First-principles data

With PBEsol, we obtain for MgAl2GeN4 in I-42m a formation enthalpy of -1.07 eV per atom.

Calculations on cubic FrCdCl3 in Pm-3m, cubic with PBEsol+D3(BJ)+SOC yield a formation enthalpy of -1.62 eV per atom.

With PET-OMAD-S (machine-learned potential), we obtain for cubic beryllium monoxide in Pm-3n, cubic a longitudinal sound speed in the polycrystalline material of 10.81 km s⁻¹, an aggregate shear-wave velocity V_S of 6.003 km s⁻¹ and a Debye temperature from elastic constants of 979.6 K. In the lab, BeO (P63mc) shows a longitudinal speed of sound of 12.16 km/s (298 K), a transverse speed of sound of 7.41 km/s (298 K) and a Debye temperature of 1200 K (approximate).

Calculations on Pb3Sc4O9 in R-3 with r2SCAN yield an average volume per atom of 13.9 A^3/atom.

With LDA, we obtain for Li2ZrCl6 in R-3 a theoretical VBM–CBM gap of 3.35 eV.

With r2SCAN+rVV10, we obtain for triclinic SnC2N2O2 in P-1, triclinic (remark: without LO-TO splitting) a highest optical phonon frequency at Γ of 2291 cm^-1.

Calculations on InGa4AsBi4 in R3m with AM05 (remark: doubtful: it includes the strain energy of another functional's geometry) yield a formation enthalpy of 0.02 eV per atom.

With SCAN+rVV10, we obtain for Sn2ZrSiO6 in R3 an electron effective mass of 0.98 m_0.

Calculations on orthorhombic Pb2Sn2SSe3 in Pmm2, orthorhombic (+1.5% uniaxial strain along [010]) with PBEsol yield a strain energy of 2.483 meV atom⁻¹ and a longitudinal stress in uniaxial tension (+) or compression (−) of 1.933 GPa.

Calculations on tetragonal AgAl3P2Te2 in P-4m2, tetragonal with PET-MAD-S 1.6 (machine-learned potential) yield an average volume per atom of 25.2 A^3/atom.

Calculations on tetragonal MgZn4 in I4/m, tetragonal with r2SCAN yield a ρλ along the c-axis of 8.205 10⁻¹⁶ Ω m².

Calculations on Ca4N2BrI in R-3m with BEEF-vdW yield a theoretical VBM–CBM gap of 2.50 eV.

Calculations on cubic CuGa7 in Fm-3m, cubic with PET-OMat-S (machine-learned potential) yield a lowest Γ-point phonon frequency excluding acoustic modes (imaginary reported as negative) of -38.47 cm^-1.

Calculations on tetragonal HfCuSi2 in P4/nmm, tetragonal with PET-OMat-S (machine-learned potential) yield a formation enthalpy of -0.45 eV per atom.

Calculations on Pb in Fm-3m with LDA yield a density of electronic states g(E) within roughly 0.4 eV on either side of the Fermi level of 0.471 states/eV per atom, a polycrystalline shear modulus in the Voigt-Reuss-Hill approximation of 12.88 GPa, an aggregate Young's modulus Y (VRH) of 35.71 GPa, an elastic stiffness coefficient c11 of 60.29 GPa, an elastic stiffness coefficient c12 of 48.20 GPa and an elastic stiffness coefficient c44 of 21.26 GPa. In the lab, it shows a shear modulus of 5.5 GPa (typical value), a Young's modulus of 16 GPa, a C11 of 49.5 GPa (single crystal), a C12 of 42.3 GPa (single crystal, 298 K, adiabatic) and a C44 of 14.4 GPa (fcc, single crystal, 298 K).

Calculations on orthorhombic HOF in P212121, orthorhombic with r2SCAN+D3(BJ) yield a theoretical minimum direct band gap of 4.284 eV.

With MS2, we obtain for SrPbCu2Sb2 in P-3m1 (remark: doubtful: it includes the strain energy of another functional's geometry) a formation enthalpy of -0.31 eV per atom.

Calculations on orthorhombic GdCoGe3 in Fmm2, orthorhombic with PBEsol+DMFT yield a highest long-lived on-site d-electron moment in the paramagnetic (PM) phase of 0.075 Bohr magnetons, a largest instantaneous d-shell magnetic moment of 1.345 Bohr magnetons and a quasiparticle mass renormalization of 1.109.

Calculations on hexagonal AuCu5 in P-62m, hexagonal with r2SCAN yield a volumetric mass density of 11.34 g/cm3, an average nearest-neighbor distance ⟨d_NN⟩ of 2.574 Å, a length of lattice vector a of 4.524 Å, a unit cell dimension c of 4.254 Å and an average nearest-neighbor distance at the 12-coordinate Cu site of 2.606 Å.

Calculations on orthorhombic GaAl3AsSb3 in Amm2, orthorhombic with HSE06 yield an average volume per atom of 27.7 A^3/atom.

With PBEsol, we obtain for monoclinic RbCsI2S6 in Pm, monoclinic an average volume per atom of 29.8 A^3/atom.

With HSE06, we obtain for Sc4BiSb3Se4 in I4mm a formation enthalpy of -1.19 eV per atom.

With rev-vdW-DF2, we obtain for tetragonal YLuInO2 in I4mm, tetragonal (remark: doubtful: it includes the strain energy of another functional's geometry) a formation enthalpy of -2.58 eV per atom.

Calculations on orthorhombic iron metagermanate in Pmma, orthorhombic (on the lattice of CuGeO3) with HSE06 yield a highest spin moment of any atom of 3.524 Bohr magnetons.